First-principles data

At the PBEsol on r2SCAN geometries level, Ir substituting for Zr in amorphous Ni₅₀Zr₅₀ (mean over sites) (remark: the same calculation in r2SCAN missed its lab check; a learned potential made the glass; some hops differ from the host atom's; only 1 site gave a value; sites were chosen for an easy hop of the host's atom) shows an activation energy of the vacancy hop relative to Zr's own (barrier difference less binding) of 0.91 eV. At the PBE0-D3(BJ)//ωB97X-D3(BJ) level, gaseous ZrBr (name: zirconium monobromide) (remark: not checked against measurements; a ground state's spin is unsure) shows an adiabatic ionization energy of 6.57 eV, a vertical electron affinity of 0.95 eV and an adiabatic electron affinity of 0.99 eV. At the r2SCAN meta-GGA level, an In atom (bonded to 6 O; 2.72 Å from the defect) at an O vacancy (charge 0; the missing O was bonded to 2 In and 2 Zn; nearest metals In at 1.4 Å, Zn at 2.2 Å, Zn at 2.6 Å, Zn at 2.6 Å and In at 2.7 Å) in amorphous 5:1:6 indium-gallium-zinc oxide (remark: not checked against measurements; a learned potential made the glass; with the core hole its sign may differ) shows an initial-state In 1s binding-energy shift (relative to its element's mean in the defect-free film) of 0.46 eV and an initial-state In 1s binding-energy shift (relative to the same atom without the defect) of 0.28 eV. At the rev-vdW-DF2 level, scission of surface-bound CH₂C into surface-bound CH₂ and a carbon adatom on the Si termination of NbSi₂(101̄2) (remark: not checked against measurements) shows a reaction energy (each species adsorbed separately) of 0.40 eV.